DFT results

Within r²SCAN, a (112̄0) slab of rhombohedral ordered Ga₀.₈Al₀.₂P (No. 160) (t_film = 3.9 Å) is found to have an E_vac − E_CBM of 3.67 eV.
A freestanding sheet of orthorhombic Sb₂Se₃ (No. 62) (1 ML) was studied in r2SCAN+D3(BJ), where its E_vac − E_CBM equals 4.33 eV. Experiment gives Sb2Se3 (Pnma) an electron affinity of 4.15 eV.
Cd substituting for Ga in a sheet of GaS (1 in 18) was studied in PBE0@PBE (remark: doubtful), where its E_vac − E_CBM equals 5.42 eV.
A (001) slab of α-cristobalite SiO₂ (No. 92) (t_film = 5.3 Å) was studied in GGA-PBEsol, where its E_vac − E_CBM equals 4.31 eV. As measured, SiO2 (amorphous) has an electron affinity of 0.9 eV (300 K, approximate).
Within GGA-PBE, a (100) slab of tetragonal ordered Ba₀.₅Sr₀.₅HfO₃ (No. 121) (t_film = 11.6 Å) is found to have an E_vac − E_CBM of 2.18 eV.
Within PBE+D3, a sheet of Ga2TeSe (Cm) (1 layer) (remark: doubtful) is found to have an E_vac − E_CBM of 3.73 eV.
A (010) slab of monoclinic ordered Ga₀.₄Al₀.₆P₀.₄As₀.₆ (No. 8) (t_film = 5.9 Å) was studied in DFT-LDA, where its E_vac − E_CBM equals 5.14 eV.
A (0001) slab of rhombohedral indium gallium oxide InGaO₃ (No. 148) (t_film = 9.5 Å) was studied in GGA-PBE, where its E_vac − E_CBM equals 4.51 eV.
A (110) slab of chalcopyrite CuTlSe₂ (t_film = 6.2 Å) was studied in DFT-LDA, where its E_vac − E_CBM equals 4.86 eV.
A freestanding sheet of tetragonal platinum zinc oxide PtZnO₂ (No. 129) (thickness of 3 layers) was studied in DFT-LDA, where its E_vac − E_CBM equals 5.34 eV.
The (001) surface of CdSb (Pbca) (4.3 Å film) was studied in revPBE, where its E_vac − E_CBM equals 3.29 eV.
Within rVV10, a sheet of PbBr2 (R-3m) (1 layer) is found to have an E_vac − E_CBM of 4.45 eV.
A (100) slab of orthorhombic Ge5 Si1 (No. 44) (8.0 Å film with H-terminated surfaces) was studied in LAK, where its E_vac − E_CBM equals 2.98 eV.
A (112̄0) slab of rhombohedral ordered Ga₀.₅Al₀.₅Sb (No. 160) (t_film = 4.3 Å) was studied in DFT-LDA, where its E_vac − E_CBM equals 3.80 eV.
Within HSEsol, a freestanding sheet of Cl1 I5 Pb3 (remark: doubtful) is found to have an E_vac − E_CBM of 3.70 eV.
A sheet of CdPO3 was studied in HSE, where its E_vac − E_CBM equals 5.47 eV.